Task: estimate the rev-vdW-DF2 with HSE06 band edges result for Li substituting for Pb (LiPb) in tetragonal PbTiO3 (with the pure elements as reservoirs) (remark: not checked against measurements).
Answer: formation energy with Fermi level in mid gap -1.27 eV and most stable charge with Fermi level in mid gap -1 e